First-principles data

tetragonal TiRu$_3$RhAl$_3$(1 1 0) surface (P4mm), 10.6 Å thick film by SG4 → theoretical band gap E$_g$ 0.00 eV
orthorhombic Nb$_3$Ru (Cmcm) by HSE12 → theoretical band gap E$_g$ 0.00 eV